AlH3(N(CH3)3) adsorbed on Al-terminated Al3Ti(110) precovered with 7.1 Br per nm², surface cell area 1.4 nm² by rev-vdW-DF2 (remark: the surface itself rearranges; an adsorbed state may be short-lived; the layer has a lower arrangement that the search missed; the search may have missed a lower arrangement of the layer; may include a further rebuilding of the surface) -> minimum Al-Al bond length between adsorbate and surface 2.93 Å, minimum bond length from adsorbed-species hydrogen to surface aluminum 1.72 Å, minimum bond length from adsorbed-species hydrogen to surface titanium 1.79 Å, Al–N bond length in the adsorbate 2.09 Å, longest C-N bond length in the adsorbate 1.50 Å, longest Al-H bond length in the adsorbate 1.73 Å
rutile germanium(IV) oxide (space group P4$_{2}$/mnm), $\mathrm{Y_{Ge}}$, charge 0, spin 1/2, about Cs symmetry, nucleus: O with 2 Ge at 1.93 to 1.96 Å and 1 Y at 2.30 Å, with the most spin by HSE06 -> p-projected spin magnetization within the atom's PAW sphere 0.642 electrons
4H-carborundum, $\mathrm{N_{C}}$-$\mathrm{P_{C}}$ associate, lowest-energy configuration for each charge state by HSE06 (remark: not checked against measurements) -> formation energy change ΔE$_{form}$ at the VBM for defect charge +1 and a -1.5% hydrostatic change in cell volume 210 meV, formation energy change ΔE$_{form}$ at the VBM for defect charge +1 and a +1.5% hydrostatic change in cell volume -204 meV, change in defect formation energy at -2% biaxial strain in the (001) plane for charge state +1, with the Fermi level at the VBM 566 meV, ΔE$_{form}$ (-1% strain, uniaxial stress ∥ [100], q = +1, E$_{F}$ at VBM, most stable orientation) 143 meV, ΔE$_{form}$ (+1% strain, uniaxial stress ∥ [100], q = +1, E$_{F}$ at VBM, most stable orientation) -76 meV
O vacancy near the interface of orthorhombic Hf$_{0.5}$Zr$_{0.5}$O$_{2}$(100) on amorphous Al$_{2}$O$_{3}$, 1.3 Å into the amorphous Al2O3 from interface 1, total charge +1, reaction: H in the O vacancy → the vacancy + H on a nearby anion by r2SCAN (remark: one path at one site in one model; not checked against measurements) -> forward activation energy 2.35 eV
alpha-aluminum(III) oxide, $\mathrm{Si_{i}}$, charge state +2, free-carrier scattering neglected, directionally averaged by HSE06 (partly with r2SCAN force constants) + T-matrix and Boltzmann transport (remark: the same calculation in r2SCAN missed its lab check on dopants that give free carriers; the defect's scattering is probably a little low) -> lattice thermal conductivity at 300 K for a defect concentration of 1 × 10¹⁷ cm⁻³ 37.3 W m-1 K-1, lattice component of the thermal conductivity at 300 K with 1 × 10¹⁸ defects per cm³ 37.0 W m-1 K-1, k$_{L}$ (300 K, defect conc. 1e19 cm⁻³) 34.8 W m-1 K-1, 300 K lattice thermal conductivity at a defect density of 1E20 cm-3 24.4 W m-1 K-1, lattice thermal conductivity (LTC) with 1 × 10^21 defects/cm^3 at T = 300 K 11.3 W m-1 K-1
Ir(CH$_{2}$CHCH$_{2}$)$_{3}$(ads) → Ir(CH$_{2}$CHCH$_{2}$)$_{2}$(ads) + CH$_{2}$CHCH$_{2}$(ads) on O-covered Ir(211), initial O coverage 7.7 atoms nm⁻², surface cell area 1.82 nm² by rev-vdW-DF2 (remark: this method missed its lab check on clean surfaces' barriers; it binds differently on the clean surface) -> difference in gas-referenced transition-state energy between the covered and clean surfaces (covered − clean) 3.96 eV
PSG with a 1:8 P:Si atomic ratio (modeled as Si$_{32}$P$_{4}$O$_{74}$), reaction Si-O + H2S → Si-SH + H-O of one molecule with one Si-O bond, a single typical 1.62 Å bond between the attacked Si (bound to 4 O) and the leaving O (bound to 2 Si, bond angle 148°) by rev-vdW-DF2 on r2SCAN+rVV10 geometries (remark: not checked against measurements; the glass is a bond-switching model) -> initial-state energy (molecule next to the bond) referenced to the free gas and the bare glass 0.79 eV
Sn at the coincidence interface of Rh(111) with β-Si3N4(0001), one solute atom per 1.56 nm², matched at 25:3 surface cells, rotated by 30°, Si3N4 strained by 2% and 2% by r2SCAN (remark: this method missed its lab check; an idealized interface, with no sites tried inside the Si3N4; the host has moments that may be an artifact; the fracture surfaces are metastable) -> Rice-Wang change in work of separation per solute atom, solute on the Rh fracture surface (negative if embrittling) -0.87 eV, change in ideal work of separation per area, solute remaining on the Rh surface -0.09 J/m^2
yttrium aluminum garnet (Y$_{3}$Al$_{5}$O$_{12}$), $\mathrm{Ag_{Al}}$, 16a site, CN = 6 (O), d$_{avg}$ = 1.92 Å by DD-RSH-CAM -> nearest-neighbour distance d$_{NN}$ of Ag (neighbour: O), charge -1 2.13 Å, off-centre displacement of the Ag atom at charge -1 0.00 Å, nearest-neighbour distance d$_{NN}$ of Ag (neighbour: O), charge -2 2.32 Å, off-centre displacement of the Ag atom at charge -2 0.01 Å
amorphous mixed oxide of indium, gallium and zinc in the atomic proportions 10:1:1, O atom (bonded to 4 In; 3.58 Å from the defect) at an O vacancy with one H 3.3 Å away (charge -1; as H on metal; the missing O was bonded to 2 Ga and 1 Zn; the metals nearest to the vacant site are Ga at 1.6 Å, In at 2.0 Å, Ga at 2.2 Å, Zn at 3.3 Å and In at 3.7 Å) by r2SCAN (remark: not checked against measurements; a learned potential made the glass; it may ionize in a larger cell; metals trap two of the electrons, and in HSE06 such forms are almost never as stable as charge +1; includes a lasting rearrangement of the glass; without the cell's charged background, about 0.2 eV higher per unit of positive charge; with the core hole its sign may differ) -> initial-state chemical shift of the O 1s binding energy from its mean in the defect-free film 0.04 eV, initial-state O 1s core-level binding energy shift relative to the same atom in the defect-free structure -0.30 eV
wurtzite aluminium nitride, $\mathrm{Fe_{Al}}$, charge 0, spin 5/2, about C3v symmetry, nucleus: Al with 4 N at 1.88 to 1.90 Å, 3.09 Å from the atom with the most spin, mean of 3 alike by HSE06 -> ²⁷Al nuclear quadrupole coupling constant (NQCC) 1.72 MHz, quadrupole asymmetry parameter 0.02, spin-up minus spin-down electron count in the atom's Voronoi cell 0.008 electrons, s contribution to the site's PAW-sphere spin magnetisation 0.001 electrons, p-projected spin magnetization within the atom's PAW sphere 0.003 electrons, d-projected spin magnetization within the atom's PAW sphere 0.002 electrons
clean Cu(111) surface, surface Cu atom (bonded to 9 Cu, and to Cl of the adsorbate; 0.2 Å above the adsorbate-free surface's top heavy atom; one of 3 alike) beside intact adsorbed InCl3, θ = 1.14 nm⁻² by r2SCAN ΔSCF on r2SCAN+rVV10 geometries (remark: its lab check passed, but had no case like this; at best metastable, as a reacted form is lower) -> E$_{B}$(Cu 2p3/2) (E$_{F}$ = 0, calibrated to one experimental line) 932.46 eV, Cu 2p3/2 binding energy shift relative to the substrate peak -0.34 eV, initial-state contribution to the Cu 2p3/2 core-level shift relative to the substrate peak -0.43 eV, screening component of the substrate-referenced copper 2p3/2 binding-energy shift 0.09 eV
initially bare Pd(111), after adsorbing 1.3 O per nm², reaction O(g) → O(surface), 0.79 nm² cell by r2SCAN+rVV10 (remark: this method missed its lab check; its electronic state is in doubt; r2SCAN+rVV10's magnetism here may be an artefact) -> mean reaction energy between zero coverage and this coverage -4.18 eV
a-HfO$_{2}$ surface, no adsorbates, ligand transfer O* + BBr3 → O-BBr2* + Br*, which hands Br to a top Hf atom (originally bonded to 5 O), 1.19 nm² surface cell by r2SCAN+rVV10 (remark: not checked against measurements; one patch of a glass that a learned potential made) -> adsorption energy of the unreacted molecule (negative = exothermic) -2.50 eV, reaction energy from the separated reactants to the product -3.61 eV
bare Si$_{0.5}$Ge$_{0.5}$(100) in the p(2×2) buckled-dimer reconstruction, surface Si atom (bonded to 2 Si and Ge, and to F of the adsorbate; 0.4 Å below the adsorbate-free surface's top heavy atom) beside reacted ClF3 (split into Cl (on Ge) and 3 × F (on Si)), θ = 0.82 nm⁻² by r2SCAN ΔSCF on r2SCAN+rVV10 geometries (remark: one random arrangement of the alloy; other products may be lower) -> Si 2p3/2 BE (vs. E$_{vac}$ of the adsorbate-free surface, one-point calibration to experiment) 104.80 eV, Si 2p3/2 binding energy shift relative to the substrate peak 0.59 eV, initial-state contribution to the Si 2p3/2 core-level shift relative to the substrate peak 0.24 eV, screening component of the substrate-referenced silicon 2p3/2 binding-energy shift 0.35 eV
hydroxylated β-Ga$_{2}$O$_{3}$(010) with 5.8 terminal and 5.8 bridging OH/nm², reaction O-Ga(NMe2)2* + H2O → O-Ga(NMe2)(OH)* + HNMe2 (co-reactant's ligand exchange; following O-H* + Ga(NMe2)3 → O-Ga(NMe2)2* + HNMe2; the grafted Ga is bonded to one O and one OH of the surface), 1.37 nm² surface cell by r2SCAN+rVV10 (remark: this method missed its lab check on barriers; a higher saddle may lie on the way; other bonds change too; the path ends above the lowest product, and the step's own rise may be far lower; the saddle covers only a later part of the step) -> effective energy barrier including the desorption step (largest climb from any state to any later state) 0.97 eV
aqueous-phase H$_{2}$O$_{2}$ oxidation of the SiH(SiH$_{3}$)$_{2}$-SiH$_{3}$ cluster model of Si at its Si-Si bond, one-step oxidation at an etchant concentration of 1 mol/L, without further explicit waters by ωB97M-V/SMD//B3LYP-D4 (remark: this method missed its lab check) -> Gibbs energy change ΔG for forming the prereaction complex from the separated reactants at 25 °C 24.3 kJ mol⁻¹, transition-state Gibbs free energy relative to separated reactants, formation of 2 Si-O bonds with Si-Si and O-O cleavage at 25 °C 159.4 kJ mol⁻¹, ΔG of the product complex vs. separated reactants (25 °C) -463.9 kJ mol⁻¹
a-InZnO (In:Zn = 5:1), O atom (neighbours Zn at 2.00 Å (which has 5 O), Zn at 2.02 Å (4 O), Zn at 2.16 Å (5 O), In at 2.18 Å (5 O); 2.75 Å from the defect) at an O vacancy (charge 0; the missing O was bonded to 3 In; nearest metals In at 1.8 Å, In at 1.9 Å, In at 2.2 Å, Zn at 3.4 Å and Zn at 3.5 Å), spectrum broadened by 1 eV, photon energies calibrated using the experimental ZnO peak by r2SCAN with half a core hole (remark: such values missed their lab check; a learned potential made the glass; it may ionize in a larger cell; includes a lasting rearrangement of the glass) -> O K-edge absorption onset at a cross section of 0.25 Mb 531.29 eV, intensity-weighted mean energy of the O K-edge absorption (528–548 eV) 538.40 eV, O K-edge XAS peak position (1st of 3 peaks) 534.6 eV, O K-edge NEXAFS peak energy (2nd peak out of 3) 537.8 eV, O K-edge photoabsorption peak location (no. 3 of 3) 541.4 eV
wurtzite gallium mononitride, $\mathrm{Li_{Ga}}$-$\mathrm{Li_{i}}$ associate, charge 0, spin 1/2, about Cs symmetry, nucleus: Ga with 4 N at 1.94 to 1.95 Å, 4.37 Å from the atom with the most spin, mean of 2 alike by r2SCAN on HSE06 geometries (remark: the isotropic part lacks core polarization; in a test radical the isotropic part was over 25% off the all-electron value) -> gallium-69 contact hyperfine constant -11.9 MHz, dipolar hyperfine coupling T(⁶⁹Ga) (A∥ = A$_{iso}$ + 2T) 0.86 MHz
aqueous cleavage of the Si-Si bond of SiF-Si at a corner of a ten-atom cage cut from silicon and capped with H, as on a (111) face (a cluster model of silicon) by water (helped by NH3), 3 additional explicit H₂O, etchant at 1 mol L⁻¹, associative reaction path by ωB97M-V/C-PCM//B3LYP-D4 (remark: this method missed its lab check; no saddle was found, so a constrained structure stands in for it) -> Gibbs energy change from the separated reactants to transition state 2 (Si–Si bond scission) at 25 °C 45.0 kJ mol⁻¹
Co_i in amorphous MgAl$_{2}$O$_{4}$, charge: 0, configurational average over supercells by PBEsol on r2SCAN geometries (remark: not checked against measurements; a learned potential made the glass; an electronic state is unsure; charge or spin leaves the guest in some cells) -> E$_{m}$ (10 Å, from lowest-energy site) 2.05 eV
amorphous mixed oxide of indium, gallium and zinc in the atomic proportions 2:1:2, H on metal at an O vacancy holding one H (charge +1) by r2SCAN (remark: such values missed their lab check, which had only other elements; a learned potential made the glass; some sites include a lasting rearrangement of the glass) -> avg. absolute ²H QCC (C_Q, 21 sites) 0.061 MHz, lowest absolute value of C_Q(²H) across 21 sites 0.033 MHz, maximum magnitude of the ²H quadrupolar coupling constant C_Q over 21 sites 0.088 MHz, SD (1σ) of abs(C_Q) for ²H over 21 sites 0.017 MHz, site-averaged ²H quadrupolar coupling magnitude abs(C_Q) over 4 sites bonded to 1 Ga and 1 Zn 0.074 MHz, site-averaged ²H quadrupolar coupling magnitude abs(C_Q) over 3 sites bonded to 1 In and 1 Zn 0.062 MHz
the reaction SiCl3OC(CH3)(CHC(CH3)(O))* → SiCl2OC(CH3)(CHC(CH3)(O))* + Cl* on Ni/Si-terminated NiSi(010) (axes b < a < c) by r2SCAN+rVV10//rev-vdW-DF2 (remark: not checked against measurements; a lower, chelated state may have been missed) -> ΔE$_{rxn}$ (species adsorbed separately) -1.10 eV
Br-doped 2H-MoTe$_{2}$ (P63/mmc) with 1.56% of Te sites substituted (4.1×10²⁰ cm⁻³), layered bulk, q = 0 dopants in a periodic supercell, cell fixed at the host r2SCAN+rVV10 lattice, dopant site 3m, spin-orbit coupling not included by r2SCAN on r2SCAN+rVV10 geometries (remark: the same calculation in HSE06 missed its lab check; another form is close in energy, and other methods may prefer it) -> cc component of the optical mass tensor for undoped host bands rigidly filled to the same electron density 0.562 m_e, basal-plane (⊥ c) electron conductivity mass of the pristine host under equivalent rigid-band n-type doping 0.599 m_e